Simulation summary

4H-SiC, Rh at an interstitial site, 4H polytype, charge +3, atom: Rh with 6 C at 2.16 to 2.20 Å and 6 Si at 2.18 to 2.67 Å, part of the defect by DFT-r2SCAN → ground-state q$_{Bader}$(Rh) 0.06 e
bare Rh(111) surface, surface Rh atom (bonded to H and 9 Rh; level with the adsorbate-free surface's top heavy atom; one of 2 alike) beside the adsorbed product of the step Me* → CH2* + H* (earlier: Me is adsorbed alone), surface concentration Γ = 1.01 nm⁻² by r²SCAN on r²SCAN+rVV10 geometries (remark: the product may have lower forms) → Bader atomic charge q(Rh) in the electronic ground state -0.02 e, q$_{Bader}$(Rh) with the core hole (hole charge included) -0.14 e
excess Rh atom in non-crystalline CaMgSi$_{2}$O$_{6}$, net charge 0, mean of per-cell minimum-energy sites by DFT-r2SCAN (remark: a learned potential made the glass) → QTAIM charge of Rh -0.04 e, net magnetic moment (spin) 1 Bohr magnetons
TiSi2 (Cmcm), Rh migration by the vacancy mechanism, on Ti's site, paired with a vacancy of Ti, axes a < c < b by DFT-r2SCAN → Bader charge on Rh at the saddle point -1.47 e, transition-state rhodium magnetic moment 0 Bohr magnetons, V$_{rel}$ (saddle point) 13.5 Å³, closest Rh-Si contact in the saddle-point configuration 2.24 angstrom, closest Rh-Ti contact in the saddle-point configuration 2.89 angstrom
TiAlN$_{2}$ (I4$_{1}$/amd), Rh diffusion via vacancies, ordered alloy, substitutional on the N site, paired with a N vacancy by DFT-r2SCAN → Bader charge on Rh in the most stable configuration -2.24 e, magnetic moment of the rhodium atom in the minimum-energy configuration 0.02 Bohr magnetons, ΔV$_{rel}$ (ground state) 15.1 Å³, shortest Rh-Al distance in the lowest-energy state 2.16 angstrom, shortest Rh-Ti distance in the lowest-energy state 2.25 angstrom, shortest Rh-N distance in the lowest-energy state 2.74 angstrom
excess Rh atom in non-crystalline GeSe$_{2}$, net charge +1, mean of per-cell minimum-energy sites by DFT-r2SCAN (remark: a learned potential made the glass; the guest binds to a flaw of the glass in some cells) → QTAIM charge of Rh 0.11 e, net magnetic moment (spin) 0.0 Bohr magnetons
Nb$_{2}$N (P$\bar{3}$1m), Rh substituting for N, most stable of the symmetry-inequivalent sites by DFT-r2SCAN → q$_{Bader}$(Rh) -1.59 e, atomic magnetic moment of rhodium 0 Bohr magnetons, trace of the relaxation volume tensor 15.6 Å³, closest Rh-Nb contact 2.31 angstrom